At the HSE06 level, a (110)-oriented tetragonal Mn2GaGe surface (space group I4mm) (3.8 Å thin film) shows a net moment of 1.92 μB/atom.
According to HSE06, a (110)-oriented orthorhombic Zn3S2Se surface (space group Cmc21) (7.6 Å thin film) has a mean distance to the nearest neighbour of 2.294 Å, a distance between the film's outermost nuclei of 7.328 Å and a shortest distance between two atoms of 2.230 Å.
At the r2SCAN+SOC level, a Cd_Al center in orthorhombic ScPtGaAl (space group Cmc21) (1-in-8 replacement) (remark: doubtful: it includes the strain energy of another functional's geometry) shows a substitution energy of 1.25 eV.
According to AM05, cubic Sc2Pd (space group Fd-3m) (remark: doubtful: it includes the strain energy of another functional's geometry) has an energy of formation of -0.63 eV/atom.